First-principles data

compound & symmetry & functional & remark & net magnetic moment μ [Bohr magnetons per atom] \\
\hline
Co14Ni & P4_2/mnm & DFT-r2SCAN & - & 1.78 \\
TlAg17In9Al9O36 & P3m1 & r2SCANh & - & 0.00 \\
CuMg7Hg8O16 & C2/m & r2SCANh & the magnetic order is undecided & 0.03 \\
Zn7In16VO32 & P-43m & r2SCANh & the magnetic order is undecided & 0.04 \\
MnSc7W12O48 & P1 & DFT-r2SCAN & the magnetic order is undecided & 0.06 \\
brownmillerite Sr2In2O5 & Ima2 & HSEsol & - & 0.00 \\
YMnSn2 & C2/m & DFT-r2SCAN & - & 0.00 \\
Bi24OsAs7S48 & P1 & r2SCAN+rVV10 & the magnetic order is undecided & 0.01 \\
Mg32Rh31PbSi32 & Cm & DFT-PBEsol & - & 0.00 \\
Ta12MoO33 & C2 & DFT-HSE06 & - & 0.00 \\
barium metaniobate (BaNb2O6) & Fm-3m & DFT-HSE06 & - & 0.00 \\
Hf5AgSn3 & P6_3/mcm & DFT-r2SCAN & - & 0.00 \\
NdH2Cl & R-3m & r2SCAN+rVV10 & 4f moments left out & 0.00 \\
Gd3Zn11 & Immm & DFT-r2SCAN & - & 1.62 \\
La3FeO6 & Cmc2_1 & r2SCAN+U & - & 0.50 \\
V2Mn3Ga & Cmmm & DFT-r2SCAN & - & 0.70 \\
Ga2SiS & P-4m2 & DFT-r2SCAN & - & 0.00 \\
LaIr2P & Cmcm & DFT-r2SCAN & - & 0.00 \\
Th6Mn23-type Zr6Fe23 & - & DFT-r2SCAN & - & 1.74 \\
SrZr8Nb7C16 & P-1 & DFT-r2SCAN & - & 0.00 \\
MgPd & P4/mmm & DFT-r2SCAN & - & 0.00 \\
MgGeTeO6 & P321 & DFT-r2SCAN & - & 0.00 \\
vanadium tribromide (VBr3) & P-1 & r2SCAN+U+rVV10 & the magnetic order is undecided & 0.50 \\
SrBi6V4O20 & P-1 & r2SCAN+U & - & 0.00 \\